## S4 Sn1 Ti1 (Imma, #74), (001) plane strained biaxially by -4.5%
GGA-PBEsol results
calculated band gap Eg: 0.00 eV

## Ge2 Nb1 Sb1 (P3m1, #156)
optB88-vdW results
remark: doubtful: it includes the strain energy of another functional's geometry
enthalpy of formation: 0.30 eV atom⁻¹